Calculated properties

We ran PBE0-D3(BJ)//ωB97X-D3(BJ) on the gas-phase dissociative ionization e⁻ + Ti(OMe)4(AsH3) → Ti(OMe)3(AsH3) + OCH3⁺ (rearranged) + 2 e⁻ (remark: not checked against measurements) and found that its thermodynamic threshold (T = 0 K) is 11.28 eV.